SrGaGe2 (P-3m1, No. 164); DFT (r2SCAN); computed VBM–CBM gap: 0.00 eV